Computed values

formula  space group  case  functional  calculated band gap [eV]
ScTiAl₂O₆  P-3m1, #164  keeping the ScYAl₂O₆ lattice  DFT-PBEsol  0.00